Calculated properties

Neutral V_S (next to 1 Hf and 2 Sn) in a sheet of Hf₂SnS₆ (27-atom supercell, referenced to the pure elements) was studied in PET-OMAD-S (machine-learned potential), where its defect formation energy equals 1.61 eV.
Neutral V_Cl in ZrCl₃ [No. 193] (24-atom cell, Cl-rich growth conditions) was studied in r²SCAN+D3(BJ), where its defect formation energy equals 4.58 eV.
Sb substituting for Se (next to 3 Pt) in Sn2PtS4Se2 [P3m1] (12.5% Sb) was studied in PBE+D3(BJ), where its lattice constant a equals 3.733 Å, its lattice constant c equals 16.14 Å, its mean distance from the doped site to its 3 nearest neighbours equals 2.632 Å and its change in volume per atom equals -0.445 %.
wurtzite BeTe [P63mc] was studied in hybrid DFT (HSE06), where its theoretical smallest direct gap equals 3.483 eV. Experimentally, BeTe (zinc blende, F-43m) has a smallest direct gap of 4.1 eV (300 K, optical reflection).
Within PET-OMAD-S (machine-learned potential), a sheet of Sb4Te5S is found to have an energy of mixing from Sb2Te3 and Sb2S3 as such sheets of 14.11 meV/atom.
A (10-10) slab of hcp Cu (t_film = 6.6 Å) was studied in DFT-LDA, where its density of states within about 0.2 eV of the Fermi level equals 0.366 states/eV per atom.
Neutral V_In (next to 3 As and 1 Sb) in GaIn₂AsSb₂ [No. 156] (24-atom host supercell) was studied in DFT (PBE), where its mean outward shift of the defect site's first shell of neighbours equals -0.273 Å and its largest shift of a host atom equals 0.300 Å.
A neutral F vacancy (next to 2 F and 4 Na) in Na3HfF8 [Cmcm] (24-atom cell) was studied in DFT (PBE), where its net spin moment of the cell equals 1 μB and its largest spin moment on one atom equals 0.473 μB.
Neutral V_Co in Co₃NiSi₈ [No. 221] (24-atom host supercell) was studied in DFT (PBE), where its density of states within about 0.4 eV of the Fermi level equals 0.263 states/eV per atom.
Within AM05, Ge₃Sn [No. 156] is found to have a density of states within about 0.4 eV of the Fermi level of 0.115 states/eV per atom.
A neutral N interstitial in NiAl7 [P-1] (32-atom cell, Ni-rich) was studied in DFT (r2SCAN) (remark: doubtful: it includes the strain energy of another functional's geometry), where its defect formation energy equals -0.93 eV.
Within DFT (r2SCAN), the (100) surface of ThSbTe [P4/nmm] (8.8 Å film) is found to have an electron affinity of 3.86 eV.
LaY₃Se₄ [No. 221] was studied in DFT (PBEsol), where its density of states within about 0.4 eV of the Fermi level equals 0.506 states/eV per atom.
Within PET-OMat-S (machine-learned potential), a (11-20) slab of NaBeAs [No. 194] (t_film = 3.8 Å) is found to have a surface energy of 0.69 J/m2.
A (110) slab of Ni₂AuSn [No. 225] (t_film = 4.3 Å) was studied in DFT (PBE) (remark: doubtful: it includes the strain energy of another functional's geometry), where its surface energy equals 0.90 J/m2.
The (100) surface of NbMnGe4 [C2/m] (8.4 Å film) was studied in DFT (PBE), where its mean distance to the nearest neighbour equals 2.636 Å, its distance between the film's outermost nuclei equals 6.811 Å and its shortest distance between two atoms equals 2.584 Å.